Calculated properties

corundum-type titanium(III) oxide(0001), film thickness 4.6 Å by PBE (remark: doubtful: it includes the strain energy of another functional's geometry) => surface energy 1.12 J/m²
AsBeGeP(11-20) (R3m), film thickness 3.8 Å by MACE-MPA-0 (machine-learned potential) => surface energy 0.63 J/m²
Heusler LiPd2Ge (Fm-3m), (110) surface, 8.5 Å film by r2SCAN => surface energy 0.91 J/m²
Y2O3 (yttrium oxide) (R-3c), (0001) face, film thickness 5.1 Å by r2SCAN (remark: doubtful: it includes the strain energy of another functional's geometry) => surface energy 1.48 J/m² [measured: Y2O3 (cubic, Ia-3): mean surface energy 1.66 J/m² (surface enthalpy)]
rock-salt HfN (Fm-3m), (110) surface, 9.6 Å film by PBE => surface energy 2.58 J/m²
AsCr2Sb(100) (Pmn2_1), film thickness 5.5 Å by LDA (remark: doubtful: it includes the strain energy of another functional's geometry) => surface energy 1.55 J/m²
AuCoHf2Sn2(11-20) (R3m), film thickness 6.6 Å by LDA (remark: doubtful: it includes the strain energy of another functional's geometry) => surface energy 2.14 J/m²
Al2CuRu(110) (P4/mmm), film thickness 6.5 Å by LDA (remark: doubtful: it includes the strain energy of another functional's geometry) => surface energy 1.98 J/m²
Ni3Sb4(001) (C2/m), film thickness 5.2 Å by PBEsol => surface energy 0.40 J/m²
CuOsZr2(110) (P4/mmm), film thickness 9.2 Å by WC (remark: doubtful: it includes the strain energy of another functional's geometry) => surface energy 1.83 J/m²
C2TaV(10-10) (R-3m), film thickness 5.2 Å by PET-MAD-S 1.6 (machine-learned potential) => surface energy 3.61 J/m²
chalcopyrite CuGaSe2 (I-42d), (110) surface, 8.0 Å film by LDA (remark: doubtful: it includes the strain energy of another functional's geometry) => surface energy 0.54 J/m²
BrIRb2(110) (P4/mmm), film thickness 7.1 Å by SevenNet-l3i5 (machine-learned potential) => surface energy 0.05 J/m²
rhombohedral lanthanum aluminate(11-20), film thickness 10.7 Å by r2SCAN+D4 => surface energy 1.70 J/m²
delta-titanium hydride(111) (Fm-3m), film thickness 10.2 Å by PW91 (remark: doubtful: it includes the strain energy of another functional's geometry) => surface energy 1.28 J/m²
CIn(0001) (P6_3/mmc), film thickness 5.0 Å by WC => surface energy 0.54 J/m²
Ga2InSb3(010) (Cm), film thickness 6.7 Å by PBEsol (remark: doubtful: it includes the strain energy of another functional's geometry) => surface energy 0.56 J/m²
Cd3In(010) (Immm), film thickness 5.5 Å by PBEsol => surface energy 0.40 J/m²
InAlPAs (R3m), (11-20) surface, 10.3 Å film by PBEsol (remark: doubtful: it includes the strain energy of another functional's geometry) => surface energy 0.64 J/m²
bcc iron(001) (Im-3m), film thickness 18.4 Å by PBE => surface energy 2.58 J/m² [measured: Fe (δ, Im-3m): mean surface energy 2.08 J/m² (at the melting point)]
AsBaY(100) (I4/mmm), film thickness 4.5 Å by PET-OMat-S (machine-learned potential) => surface energy 0.09 J/m²
Ni2S2Tl(101) (I4/mmm), film thickness 3.6 Å by LDA (remark: doubtful: it includes the strain energy of another functional's geometry) => surface energy 0.56 J/m²
wurtzite zinc sulfide(10-10) (P6_3mc), film thickness 16.4 Å by PET-OMAD-S (machine-learned potential) => surface energy 0.46 J/m²
wurtzite AlN (P63mc), (10-10) surface, 8.1 Å film by rSCAN (remark: doubtful: it includes the strain energy of another functional's geometry) => surface energy 2.37 J/m²